Calculated properties

| formula | case | method | remark | in-plane optical dielectric constant (perpendicular to c) | high-frequency dielectric constant parallel to the c axis |
|---|---|---|---|---|---|
| Er-substituted wurtzite AlN (4.17% cation-site substitution) | stress-free, one quasi-random Al46Er2N48 cell | DFT (LDA) | the same calculation in r2SCAN+rVV10 missed its lab check | 4.60 | 4.81 |
| AlN in the wurtzite structure with 2.08% of its cations and 2.08% of its nitrogen atoms removed to form compensating vacancies | stress-free, Al47N47 cell | DFT-r2SCAN | the same calculation in r2SCAN+rVV10 missed its lab check | 4.25 | 4.38 |
| Sr/Hf co-substituted wurtzite GaN with cation-site fractions of 12.5% Sr and 12.5% Hf | stress-free, one quasi-random Ga36Sr6Hf6N48 cell | r²SCAN+rVV10 | this method missed its lab check | 5.91 | 6.03 |
| wurtzite AlN with Li on 12.5% of the cation sites and Si on 25% of the cation sites | stress-free, one quasi-random Al30Si12Li6N48 cell | DFT (LDA) | the same calculation in r2SCAN+rVV10 missed its lab check | 4.54 | 4.76 |
| Sc-substituted wurtzite GaN (58.3% cation-site substitution) | stress-free, one quasi-random Sc28Ga20N48 cell | DFT-HSE06 | the same calculation in r2SCAN+rVV10 missed its lab check | 5.54 | 5.80 |
| Y-substituted wurtzite Al0.67Sc0.33N (16.7% cation-site substitution) | (0001) film at -3% biaxial strain, one quasi-random Al24Sc16Y8N48 cell | DFT-r2SCAN | the same calculation in r2SCAN+rVV10 missed its lab check | 5.37 | 5.50 |
| Mg/Si co-substituted wurtzite AlN with cation-site fractions of 16.7% Mg and 16.7% Si | (0001) film at -3% biaxial strain, one quasi-random Al32Mg8Si8N48 cell | DFT-r2SCAN | the same calculation in r2SCAN+rVV10 missed its lab check | 4.16 | 4.42 |
| wurtzite AlN with Mg on 25% of the cation sites and Ta on 12.5% of the cation sites | (0001) film at -3% biaxial strain, one quasi-random Al30Mg12Ta6N48 cell | DFT-PBEsol | the same calculation in r2SCAN+rVV10 missed its lab check | 5.20 | 5.61 |
| La-substituted wurtzite AlN (8.33% cation-site substitution) | (0001) film at +2% biaxial strain, one quasi-random Al44La4N48 cell | DFT (LDA) | the same calculation in r2SCAN+rVV10 missed its lab check | 5.06 | 5.19 |
| wurtzite AlN with Ca on 16.7% of the cation sites and Zr on 16.7% of the cation sites | (0001) film at +3% biaxial strain, one quasi-random Al32Ca8Zr8N48 cell | r²SCAN+rVV10 | this method missed its lab check | 5.17 | 5.34 |
| Li/B co-substituted wurtzite ZnO with cation-site fractions of 4.17% Li and 4.17% B | stress-free, one quasi-random Zn44Li2B2O48 cell | DFT-PBEsol | the same calculation in r2SCAN+rVV10 missed its lab check | 4.92 | 4.98 |
| wurtzite Al0.75Sc0.25N with Mg on 12.5% of the cation sites and compensating vacancies on 4.17% of the N sites | stress-free, one quasi-random Al30Sc12Mg6N46 cell | DFT (LDA) | the same calculation in r2SCAN+rVV10 missed its lab check | 5.35 | 5.72 |
| wurtzite AlN with Lu on 8.33% of the cation sites | (0001) film at +1% biaxial strain, one quasi-random Al44Lu4N48 cell | r²SCAN+rVV10 | this method missed its lab check | 4.44 | 4.62 |
| La-substituted wurtzite AlN (16.7% cation-site substitution) | (0001) film at +1% biaxial strain, one quasi-random Al40La8N48 cell | DFT (LDA) | the same calculation in r2SCAN+rVV10 missed its lab check | 5.57 | 5.67 |
| Gd-substituted wurtzite AlN (8.33% cation-site substitution) | (0001) film at -3% biaxial strain, one quasi-random Al44Gd4N48 cell | DFT-PBEsol | the same calculation in r2SCAN+rVV10 missed its lab check | 4.89 | 5.14 |
| Ca/Hf co-substituted wurtzite AlN with cation-site fractions of 8.33% Ca and 8.33% Hf | (0001) film at -3% biaxial strain, one quasi-random Al40Ca4Hf4N48 cell | DFT-PBEsol | the same calculation in r2SCAN+rVV10 missed its lab check | 5.00 | 5.29 |
| wurtzite GaN with Zn on 8.33% of the cation sites and Ta on 4.17% of the cation sites | stress-free, one quasi-random Ga42Zn4Ta2N48 cell | DFT (LDA) | the same calculation in r2SCAN+rVV10 missed its lab check | 5.93 | 6.12 |
| wurtzite AlN with Zn on 25% of the cation sites and Sn on 25% of the cation sites | stress-free, one quasi-random Al24Zn12Sn12N48 cell | DFT-PBEsol | the same calculation in r2SCAN+rVV10 missed its lab check; the gap is narrow, which makes responses unsure | 6.32 | 6.72 |
| Ga-substituted wurtzite Al0.67Sc0.33N (16.7% cation-site substitution) | (0001) film at +1% biaxial strain, one quasi-random Al24Sc16Ga8N48 cell | DFT-PBEsol | the same calculation in r2SCAN+rVV10 missed its lab check | 5.63 | 5.95 |
| La-substituted wurtzite AlN (16.7% cation-site substitution) | stress-free, one quasi-random Al40La8N48 cell | r²SCAN+rVV10 | this method missed its lab check | 5.13 | 5.25 |
| Mg/Ti co-substituted wurtzite AlN with cation-site fractions of 8.33% Mg and 8.33% Ti | (0001) film at 0% biaxial strain, one quasi-random Al40Mg4Ti4N48 cell | DFT-r2SCAN | the same calculation in r2SCAN+rVV10 missed its lab check | 4.56 | 4.88 |
| In-substituted wurtzite Ga0.75Sc0.25N (8.33% cation-site substitution) | stress-free, one quasi-random Ga32Sc12In4N48 cell | DFT-r2SCAN | the same calculation in r2SCAN+rVV10 missed its lab check | 5.77 | 5.94 |
| La-substituted wurtzite GaN (33.3% cation-site substitution) | (0001) film at +2% biaxial strain, one quasi-random Ga32La16N48 cell | DFT-r2SCAN | the same calculation in r2SCAN+rVV10 missed its lab check | 6.89 | 6.76 |
| Gd-substituted wurtzite GaN (8.33% cation-site substitution) | (0001) film at +3% biaxial strain, one quasi-random Ga44Gd4N48 cell | DFT-r2SCAN | the same calculation in r2SCAN+rVV10 missed its lab check | 5.91 | 5.86 |